DFT results

compound  symmetry  system  theory  remark  isotropic hyperfine parameter a(⁶⁹Ga) [MHz]  ⁶⁹Ga anisotropic hyperfine parameter b (A∥ = a + 2b) [MHz]
wurtzite GaN  P63mc  Sc on Ga's site next to interstitial N, charge +1, spin 1, about Cs symmetry, nucleus: Ga with 4 N at 1.95 to 1.96 Å, 3.62 Å from the atom with the most spin  DD-PBE0 on HSE06 geometries  the isotropic part lacks core polarization  -5.75  0.43